Simulation summary

CoCu6Al (space group R-3m, rhombohedral) / SevenNet-l3i5 (machine-learned potential) / volume: 12 Å³ per atom